Simulation summary

hydroxylated monoclinic HfO2(-111) surface (2.3 terminal OH/nm², 2.3 bridging OH/nm²), O atom (bonded to H and C, and to Hf of the surface; donating 2 H bonds to O) of intact adsorbed 2,2,6,6-tetramethyl-3,5-heptanedione (enol), coverage 0.57 × 10¹⁴ cm⁻² by r2SCAN ΔSCF on r2SCAN+rVV10 geometries (remark: its lab check passed, but had no case like this; at best metastable, as a reacted form is lower) => O 1s binding energy (referenced to the vacuum level of the adsorbate-free surface, calibrated to one measured line) 538.94 eV, O 1s CLS relative to the substrate component 3.73 eV, O 1s CLS in the initial-state approximation, relative to the substrate peak 2.64 eV, O 1s XPS shift due to final-state effects, measured from the substrate's own peak 1.09 eV